First-principles data

Within N12-SX, V2Pt2Se7Te (space group P3m1) (spins alternating (10-10) planes) is found to have a net spin moment of 0.00 μ_B/atom.
rhombohedral Y6IrO12 (space group R-3) (+1.5% [0001] uniaxial strain) was studied in optPBE-vdW, where its net spin moment equals 0.16 μ_B/atom.
Within r²SCAN, hexagonal Rh4Co5Ni (space group P-6m2) is found to have a net spin moment of 1.25 μ_B/atom.
monoclinic TiMnO4 (space group P2_1/c) (+2% isotropic strain within the (001) plane) was studied in GGA-PBEsol, where its net spin moment equals 0.00 μ_B/atom.